{"formula": "tantalum trialuminide", "sg": "I4/mmm, #139", "case": "D022 structure, in tension along [001], other stresses relaxed", "xc": "r²SCAN", "Ta-Al bond length (most elongated bond of this type) under a tensile strain of 12.5% [Å]": 3.049, "Ta-Al bond length (most elongated bond of this type) under a tensile strain of 15% [Å]": 3.089}